formula & system & theory & remark & peak cross-section of the O K-edge absorption (1st of 4 peaks) [Mb] & peak cross-section of the O K-edge absorption (2nd of 4 peaks) [Mb] & peak cross-section of the O K-edge absorption (3rd of 4 peaks) [Mb] & peak cross-section of the O K-edge absorption (4th of 4 peaks) [Mb] \\
\hline
underdense amorphous InGaZnO4 of density 5.53 g/cm³ & O atom (neighbours Ga at 1.83 Å (which has 4 O), Ga at 1.86 Å (4 O), In at 2.25 Å (6 O)), undefected host, quenched structure no. 5, broadening width 1 eV, energies corrected to reproduce the experimental peak in ZnO & LAK with a full core hole on r2SCAN geometries & not checked against measurements; a learned potential made the glass & 1.12 & 0.81 & 0.47 & 0.39 \\